First-principles data

r²SCAN gives FeCoSr₂F₉ in P2₁ a magnetization M of 0.15 Bohr magnetons per atom.